DFT results

At the r²SCAN level, Ba6SiGeO10 [I-42m] (+0.5% biaxial strain in the (110) plane) (remark: doubtful) shows a harmonic mean of the directional hole effective masses of 1.227 m_0.

At the LDA level, F$_4$KMnRb [I4mm, #107] (+3% (100) biaxial strain) shows a harmonic mean of the directional hole effective masses of 1.354 m_0 and a maximum atom-resolved spin moment of 4.877 Bohr magnetons.

At the PBEsol level, rhombohedral F$_3$Fe [R$\bar{3}$c, #167] (remark: doubtful) shows a harmonic mean of the directional hole effective masses of 1.297 m_0.

According to PBE, O$_2$Ti-II [Pbcn, #60] has a harmonic mean of the directional hole effective masses of 1.525 m_0. Measurements on O2Ti (anatase, I41/amd) find a hole mass of 0.8 m_e.

According to GLLB-SC, rutile ZnF2 [P42/mnm] (remark: doubtful) has a harmonic mean of the directional hole effective masses of 1.765 m_0.

According to LDA, ordered KAgSe$_{0.5}$Te$_{0.5}$ [P4mm, #99] (remark: doubtful) has a harmonic mean of the directional hole effective masses of 0.230 m_0.

At the r²SCAN level, NaLiIn2Se4 [C2221] shows a harmonic mean of the directional hole effective masses of 0.688 m_0.

At the PBEsol level, Cu4InGa3O8 [P-3m1] (+0.75% shear strain between [11-20] and [0001]) (remark: doubtful) shows a harmonic mean of the directional hole effective masses of 3.175 m_0.

At the LDA level, Al$_2$Ga$_3$InN$_6$ [Cm, #8] (-3% (001) biaxial strain) (remark: doubtful) shows a harmonic mean of the directional hole effective masses of 0.653 m_0.

At the PBE level, Cu$_2$Se [Pn$\bar{3}$m, #224] (remark: doubtful) shows a harmonic mean of the directional hole effective masses of 0.834 m_0. When Cu2Se (phase not stated) is measured, the hole mass is 0.5 m_e (300 K).

At the LDA level, InGaO3 [P63/mmc] (-0.8% biaxial strain in the (0001) plane) shows a harmonic mean of the directional hole effective masses of 1.598 m_0, an E$_{strained}$ − E$_{unstrained}$ of 1.507 meV per atom and a mean biaxial stress (tension positive) of -2.754 GPa.

According to PBEsol, O$_2$Si [P6$_2$22, #180] (+1.5% biaxial strain in (10$\bar{1}$0), no Poisson relaxation) (remark: doubtful) has a harmonic mean of the directional hole effective masses of 2.749 m_0.

At the SCAN level, ordered Sn$_{0.5}$Si$_{0.5}$O$_2$ [Cmmm, #65] (+2% (001) biaxial strain) shows a harmonic mean of the directional hole effective masses of 1.438 m_0.

According to PW91, ordered Ga$_{0.5}$Al$_{0.5}$N [R3m, #160] has a harmonic mean of the directional hole effective masses of 0.485 m_0.

According to PBE, BaO$_3$Sn [Imma, #74] (remark: doubtful) has a harmonic mean of the directional hole effective masses of 1.097 m_0.

According to RPBE, N$_4$PbSi$_2$ [I$\bar{4}$2d, #122] (remark: doubtful) has a harmonic mean of the directional hole effective masses of 2.258 m_0.

According to PBE, ordered Mg$_{0.25}$Cd$_{0.75}$S [R3m, #160] (ε = +2.4% along [0001], all other strain components zero) has a harmonic mean of the directional hole effective masses of 0.417 m_0.

At the PBE level, HfO$_6$Pb$_2$Sn [R3m, #160] (uniaxially strained by -1.5% along [11$\bar{2}$0]) (remark: doubtful) shows a harmonic mean of the directional hole effective masses of 0.962 m_0.

At the AM05 level, Ca3PCl3 [Pm-3m] (on the lattice of Ca3AsCl3) shows a harmonic mean of the directional hole effective masses of 0.437 m_0.

According to mBJ, layered LiNbO$_2$ (at a pressure of 1.5 GPa) has a harmonic mean of the directional hole effective masses of 0.769 m_0.

According to PBE, ordered K$_{0.5}$Li$_{0.5}$PbCl$_3$ [P4/mmm, #123] has a harmonic mean of the directional hole effective masses of 0.213 m_0.

According to r2SCAN+rVV10, B$_2$N$_3$Sc [C2/m, #12] (using the AlB$_2$N$_3$ cell parameters) (remark: doubtful: the cells may differ in a second way, such as a distortion that only some of them made, so their differences needn't come from the stated change) has a harmonic mean of the directional hole effective masses of 1.887 m_0.

According to r2SCAN+D3(BJ), HfPtS$_2$Se$_2$ [P3m1, #156] (ε = +2% along [1$\bar{1}$00], all other strain components zero) has a harmonic mean of the directional hole effective masses of 1.373 m_0, an E$_{strained}$ − E$_{unstrained}$ of 4.031 meV per atom and a uniaxial stress (+ tensile, − compressive) of 2.960 GPa.

At the r2SCAN+rVV10 level, ordered Sn$_{0.25}$Ge$_{0.25}$Si$_{0.5}$O$_2$ [C2, #5] (uniaxially strained by +1.6% along [100]) shows a harmonic mean of the directional hole effective masses of 2.949 m_0, an E$_{strained}$ − E$_{unstrained}$ of 0.165 meV per atom and a uniaxial stress (+ tensile, − compressive) of 0.456 GPa.